Computed values

When H at the As position (H_As) in cubic boron monoarsenide is calculated with G0W0 from r²SCAN + r²SCAN relaxation energies (remark: a lower state may be missing; not converged with the cell's size; not checked against measurements), the (0/-) level relative to the valence band maximum is 1.43 eV.
We ran r²SCAN+rVV10 on an Ta(100) substrate with a pseudomorphic Ir coating (film thickness of 3 monolayers) and found that its surface work function is 4.59 eV, its minimum first-layer–substrate Ta distance is 2.67 Å, its net Bader charge per atom of the first layer is -0.96 e, its absolute value of the Hirshfeld-projected spin moment per atom, top layer is 0.58 Bohr magnetons and its top-layer d-band center, ε_d − E_F is -2.26 eV.
We ran scalar-relativistic CCSD(T) on the isolated neutral Se–Tl diatomic system (zero of energy at infinitely separated atoms, lowest electronic state obtained) (remark: not checked against measurements; lacks spin-orbit coupling, which matters here) and found that its potential energy of interaction with the atoms 1.1 Å apart is 147.5 eV, its potential energy of interaction with the atoms 1.2 Å apart is 93.98 eV, its potential energy of interaction with the atoms 1.3 Å apart is 60.37 eV, its potential energy of interaction with the atoms 1.4 Å apart is 38.74 eV, its potential energy of interaction with the atoms 1.5 Å apart is 24.54 eV and its potential energy of interaction with the atoms 1.6 Å apart is 15.09 eV.
When O vacancy (V_O) in an MIM stack of amorphous HfO2 with TaN(001) electrodes, 4.8 more O atoms/nm² (N = 8.0×10¹³ cm⁻², a-HfO2 site coordinated to 3 Hf, 4.1 Å from the electrode's outermost plane at interface 1) is calculated with r²SCAN (remark: one site in one model), the number of electrons donated to the metal gate by the defect, Bader partitioning is 1.01 and the shortest Hf–Hf interatomic distance across the vacancy is 3.58 Å.
When butylphosphonic acid adsorbed on bare Cu(111) (1.48 nm² cell) is calculated with transition-state theory on r²SCAN+rVV10, the activation energy of non-dissociative desorption at 250 °C (Arrhenius) is 1.29 eV, the log10(A_des / s⁻¹) for molecular desorption at 250 °C is 18.6, the log10 k_des (k_des in s⁻¹) for desorption of the intact molecule at 150 °C is 3.2, the log10 k_des (k_des in s⁻¹) for desorption of the intact molecule at 250 °C is 6.1, the log10 k_des (k_des in s⁻¹) for desorption of the intact molecule at 350 °C is 8.1 and the log10 k_des (k_des in s⁻¹) for desorption of the intact molecule at 450 °C is 9.5.
We ran transition-state theory with Eckart tunneling on PW6B95-D3(BJ)//ωB97X-D3(BJ) on the metathesis reaction SnCl4 + SiH2I2 → SnCl3I + SiH2ClI in the gas phase (remark: not checked against measurements) and found that its log10(k_∞/cm³ molecule⁻¹ s⁻¹) at 100 °C is -27.2, its log10(k_∞/cm³ molecule⁻¹ s⁻¹) at 200 °C is -24.6, its log10(k_∞/cm³ molecule⁻¹ s⁻¹) at 300 °C is -22.9 and its log10(k_∞/cm³ molecule⁻¹ s⁻¹) at 400 °C is -21.6.
When an O atom (bonded to 4 Zn at 1.96 to 2.04 Å) in amorphous gallium-zinc oxide (1:5 Ga:Zn) (quenched, defect-free, sample ID 1) is calculated with r²SCAN (remark: such values missed their lab check; a learned potential made the glass), the oxygen-17 quadrupolar coupling C_Q is 2.09 MHz and the quadrupole asymmetry parameter η is 0.77.
We ran detailed balance with unit sticking on RPBE//rev-vdW-DF2 on SiO adsorbed on Ru(10-11) (remark: the same calculation in rev-vdW-DF2 missed its lab check on binding energies) and found that its log10 k_des(200 °C) in s⁻¹ is -12.1, its log10 k_des(300 °C) in s⁻¹ is -7.1 and its log10 k_des(400 °C) in s⁻¹ is -3.6.
When heavily doped InAs (F-43m) with 1.56% substitution of As by Si ([Si] = 2.8×10²⁰ cm⁻³) (uncharged dopants in a regular array, lattice held at its r2SCAN+rVV10 size and shape before doping, -43m symmetry at the dopant) is calculated with r²SCAN (remark: not checked against measurements), the mean bond distance between the silicon atom and its first neighbours is 2.552 Å, the off-centre displacement of silicon is 0.00 Å and the average bond length of the replaced host atom before doping is 2.634 Å.
We ran RPBE//rev-vdW-DF2 on the reaction CH3NHCCH2* → CH2CNHCH2* + H* on Co/Si-terminated CoSi(100) (remark: not checked against measurements) and found that its reaction energy with each species adsorbed separately is 0.49 eV.
When vacant O site near the boundary between non-crystalline HfO2 and non-crystalline InGaZnO4 (6.7 Å into the amorphous InGaZnO4 from interface 2, total charge 0, reaction: the O vacancy + H2 → 2 H on its cations) is calculated with r²SCAN (remark: one path at one site in one model; may include a change elsewhere in the stack; the reactants have a lower arrangement; the products have a lower arrangement; not checked against measurements), the energy of reaction (final minus initial state) is -0.38 eV.
When an In atom (with a share of the trapped electrons; neighbours O at 2.11, 2.15 and 2.20 Å; nearest metal Ga at 2.62 Å; 1.71 Å from the defect) at an O vacancy (charge 0; the missing O was bonded to 2 In and 1 Ga; nearest metals Ga at 1.5 Å, In at 1.7 Å, In at 2.7 Å, Ga at 3.1 Å and Ga at 3.2 Å) in amorphous indium-gallium oxide (1:1 In:Ga) is calculated with LAK on r²SCAN geometries (remark: such values missed their lab check, which had only other elements; a learned potential made the glass), the C_Q (e²qQ/h) of ¹¹⁵In is -299 MHz and the quadrupole asymmetry parameter η is 0.31.
When an interstitial Ru atom in phosphosilicate glass with P/Si ratio 1/8 (+1 charge state, average over supercells) is calculated with r²SCAN+rVV10 on r²SCAN geometries (remark: not checked against measurements; the glass is a bond-switching model), the migration energy barrier to a distance of 10 Å, referenced to the lowest site is 1.06 eV.
We ran DD-PBE0 on HSE06 geometries on a C–O defect pair (C_N–O_i) in beta-trisilicon tetranitride (charge 0, spin 1/2, on the N site with 3 Si at a mean 1.74 Å, about Cs symmetry, nucleus: C with 1 O at 1.37 Å and 3 Si at 1.85 to 1.89 Å, part of the defect, 1.37 Å from the atom with the most spin) and found that its isotropic HFCC for ¹³C is -20.9 MHz, its dipolar ¹³C hyperfine coupling constant T (A∥ = a_iso + 2T) is 13.2 MHz and its Voronoi spin population of the atom is 0.129 electrons.
We ran transition-state theory on rev-vdW-DF2//r²SCAN+rVV10 on MoCl5 adsorbed on a full inhibitor layer of hexafluoroacetylacetone (enol) (bound by Hhfac → C5HO2F6* + ½ H2; 2.6 per nm²) on bare (110) face of molybdenum (1.54 nm² supercell, gas pressure 10 Pa) (remark: not checked against measurements; the adsorbed precursor has a lower state, perhaps behind a barrier; with estimated vibrations) and found that its log10 of the equilibrium fractional coverage by the intact molecule at 400 °C, ignoring reactions is -10.7.
We ran harmonic transition-state theory on optB88-vdW//rev-vdW-DF2 on CH2NH* dissociation to CH2N* + H* on Si-terminated PtSi(011) (cell axes ordered b < a < c) (remark: the same calculation in rev-vdW-DF2 missed its lab check on barriers) and found that its log10 k_f(200 °C) in s⁻¹ is -0.4, its log10 k_f(300 °C) in s⁻¹ is 2.1, its log10 k_f(400 °C) in s⁻¹ is 3.8, its log10 of the backward rate constant in site⁻¹ s⁻¹ at 300 °C and unit coverages is 1.6 and its log10 of the probability of reaction per surface impingement from the gas at 300 °C is 0.0.